Simulation summary

Calculations on TiTaRuAl5 [P4/mmm, #123] with SOGGA yield a mean density of states in a window of roughly ±0.4 eV centred on EF of 0.639 states/eV per atom.
With SG4, we obtain for Pb2CN2BrCl [Cm, #8] a ΔHf of -0.40 eV per atom.
Calculations on KYSiSe2S2 [P21, #4] with HSE06 yield a calculated density of 3.346 g/cm³, an average nearest-neighbor distance ⟨dNN⟩ of 2.423 Å, a lattice parameter a of 6.540 Å, a lattice parameter b of 6.766 Å, a c lattice constant of 8.995 Å and a ∠(a, c) of the conventional cell of 109.4 °.
With r2SCAN, we obtain for the (001) surface of Mn5Ga6 [Immm] (11.8 Å film) a net spin moment of 1.58 μ_B/atom.
With PET-MAD-S 1.6 (machine-learned potential), we obtain for Au5Ag6Sn [Immm, #71] a volume per atom of 18.0 Å^3/atom.
Calculations on a neutral Pt-on-Ge antisite (site 3 of 3) in Pd4PtNiGe3 [P1] (27-atom cell) with r2SCAN+SOC yield a mean density of states in a window of roughly ±0.4 eV centred on EF of 0.435 states/eV per atom.
With PBEsol, we obtain for a Pd-for-Ni substitution in CoNiZn2 [Fm-3m, #225] (1 out of 8) a mean density of states in a window of roughly ±0.4 eV centred on EF of 0.835 states/eV per atom.
Calculations on the (100) surface of MgAl2GeN4 [I-42m] (6.8 Å film) with LDA (remark: doubtful: it includes the strain energy of another functional's geometry) yield a surface energy of 3.80 J m⁻².
With r2SCAN, we obtain for a (010)-oriented Ba2GeO2Te2 surface [P21/m, #11] (12.8 Å thin film) an electron affinity (EA) of 3.33 eV.
With LDA, we obtain for a (101)-oriented body-centered tetragonal tin surface [I4/mmm, #139] (12.8 Å thin film) (remark: doubtful: it includes the strain energy of another functional's geometry) a surface energy of 0.52 J m⁻². Experimentally, Sn (I41/amd) has a mean surface energy of 0.673 J/m² (at melting point, in vacuum, zero creep).
With PBEsol, we obtain for a (100)-oriented ScPd7Ga2 surface [I4/mmm, #139] (4.0 Å thin film) a surface energy of 1.68 J m⁻².
Calculations on a neutral Cl-site vacancy in Sr2CuO2Cl [R-3m, #166] (simulation box of 24 atoms) with r2SCAN yield a net spin magnetization integrated over the cell of 1 μ_B and a maximum local spin moment of 0.013 μ_B.
With r2SCAN+D3(BJ), we obtain for the (100) surface of Cd5Se4Te [I-4] (4.9 Å film) a surface energy of 0.63 J m⁻².
With r2SCAN+SOC, we obtain for neutral antisite Hf on the Si sublattice (next to 3 Hf, 1 Nb, 9 Si and 1 Ti) in Hf2TiNbSi8 [C222, #21] (36-site supercell, all Δμ = 0 relative to the elemental phases) (remark: doubtful: it includes the strain energy of another functional's geometry) a formation energy of 1.37 eV.
With PBEsol0, we obtain for a S-for-Te substitution in stannite Cu2HgSiTe4 [I-42m, #121] (1 out of 16) a calculated largest eigenvalue gap in the neighborhood of the Fermi level of 1.469 eV and a calculated energy of the lowest unoccupied state relative to the highest occupied state of 1.469 eV.
Calculations on a Ni-for-Al substitution in chalcopyrite copper aluminum telluride (with 25% nickel) with PBEsol+DMFT yield a largest long-lived d-shell local moment in the paramagnetic state of 0.368 μ_B and a largest equal-time local magnetic moment of any d shell of 1.018 μ_B.